Calculated properties

We ran band alignment in G0W0 (on r2SCAN's bands) on the (010) AlZn2O2N surface in Cmc21 and found that its E_vac − E_VBM at the G0W0 level is 7.67 eV and its E_vac − E_CBM (G0W0, most stable face) is 3.92 eV.

When the (100) As4Te3Se3 surface in Cm is calculated with band alignment in G0W0 (on r2SCAN's bands) (remark: from the mean of two unlike faces), the E_vac − E_VBM at the G0W0 level is 5.25 eV and the E_vac − E_CBM (G0W0, most stable face) is 4.71 eV.

When the (10-14) Sc2Sr3O6 surface in R-3c is calculated with band alignment in G0W0 (on r2SCAN's bands) (remark: about 1.2 eV more on a face of like energy), the E_vac − E_VBM at the G0W0 level is 5.35 eV and the electron affinity from one-shot GW is -0.71 eV.

We ran G₀W₀@r2SCAN, with the vacuum from r2SCAN on the (10-1) alpha-strontium metasilicate surface (against: InP) and found that its E_vac − E_VBM at the G0W0 level is 9.15 eV and its electron affinity from one-shot GW is 1.31 eV.

When the (001) SbS2 surface in C2/m is calculated with band alignment in G0W0 (on r2SCAN's bands), the E_vac − E_VBM at the G0W0 level is 5.76 eV and the E_vac − E_CBM (G0W0, most stable face) is 4.12 eV.

When the (010) surface of Sb(BF4)F4 in Cmcm is calculated with band alignment in G0W0 (on r2SCAN's bands), the E_vac − E_VBM at the G0W0 level is 13.91 eV and the E_vac − E_CBM (G0W0, most stable face) is 3.84 eV.

We ran band alignment in G0W0 (on r2SCAN's bands) on the (001) InBiSe surface in Pnma and found that its E_vac − E_VBM at the G0W0 level is 5.91 eV and its electron affinity from one-shot GW is 4.80 eV.

We ran band alignment in G0W0 (on r2SCAN's bands) on the (011) RbSbF5 surface in P1 and found that its E_vac − E_VBM at the G0W0 level is 9.77 eV and its E_vac − E_CBM (G0W0, most stable face) is 2.51 eV.